First-principles data

* KZnF3 in Pm-3m, cubic, using the KCdF3 cell parameters: DFT (r2SCAN) me* 0.46 m₀
* SnGe3O8 in R-3: DFT-PBEsol me* 0.16 m₀